Calculated properties

[revPBE] HfSe2, sheet: EA = 4.79 eV
[PBE] ilmenite MgTiO3, (0001) face, t_film = 18.5 Å: EA = 2.28 eV
[HSE06@PBE] Janus SnSSe, free-standing 2D crystal, 2-layer stack (remark: doubtful): EA = 5.38 eV
[vdW-DF2] ilmenite CdSnO3 (R-3), (0001) surface, 5.0 Å film: EA = 4.42 eV